Simulation summary

monoclinic WSnTe₄ in Cm, #8 | HSE12+SOC | calculated E_gap 0.00 eV
orthorhombic Cu₂ZnZrSe₄ in Aem2, #39 | DFT-HSE06 | calculated E_gap 0.51 eV
monoclinic Sr₅CaO₆ in C2/m, #12, -1% equibiaxial strain in (010) | DFT-HSE06 | calculated E_gap 4.78 eV
rutile nickel dioxide | rVV10 | calculated E_gap 0.00 eV
Mg4ZnHgAs4 in P3m1, -3% uniaxial strain along [0001] | TASK | calculated E_gap 1.00 eV
rhombohedral Cu₂RhBr₆ in R3̄, #148, in the unit cell of Cu₂RhCl₆ | rVV10 | calculated E_gap 0.00 eV
trigonal TlNiInF₆ in P312, #149 | DFT-r2SCAN | calculated E_gap 3.26 eV
RhGa2 in P4/mmm, on the lattice of CoGa2 | WC | calculated E_gap 0.00 eV